First-principles data

Crystal  Symmetry  Case  Functional  Remark  Result
(11-20)-oriented rhombohedral LiYNCl surface  R3m  7.0 Å thick film  GGA-PBE  -  mean nearest-neighbor separation 2.188 Å; slab thickness d between the centres of the outermost atoms 5.794 Å; shortest interatomic distance 2.017 Å
InS  C2/m  sheet, 3 layers  PBE+D3(BJ)  -  mean nearest-neighbor separation 2.559 Å; thickness t measured between outermost atomic centres 11.47 Å; mean layer spacing 4.232 Å
Cd2HgS2Se  P3m1  (11-20) surface, 8.5 Å film  GGA-PBE  -  mean nearest-neighbor separation 2.532 Å; slab thickness d between the centres of the outermost atoms 7.053 Å; shortest interatomic distance 2.502 Å
CrAs  Pnma  (100) surface, 8.4 Å film  GGA-PBEsol  doubtful: the cells may differ in a second way, such as a distortion that only some of them made, so their differences needn't come from the stated change  mean nearest-neighbor separation 2.429 Å; slab thickness d between the centres of the outermost atoms 8.772 Å; shortest interatomic distance 2.373 Å